DFT results

crystal & symmetry & theory & longitudinal (P-wave) modulus fed into AMSET [GPa] \\
\hline
K3SbSe4 & R3c & strained cells' stresses (r2SCAN+rVV10) & 26 \\